Computed values

Q: What does GGA-PBEsol give for orthorhombic Mn4GaGe (space group #63) (remark: doubtful: the cell and its end members may not have kept one structure)?
A: The energy of mixing from Mn2Ge and Mn2Ga in the I4/mmm structure is -4.007 meV/atom.

Task: estimate the GGA-PBEsol result for orthorhombic Mn8GaGe3 (space group #38) (remark: doubtful: the cell and its end members may not have kept one structure).
Answer: energy of mixing from Mn2Ge and Mn2Ga in the I4/mmm structure -0.905 meV/atom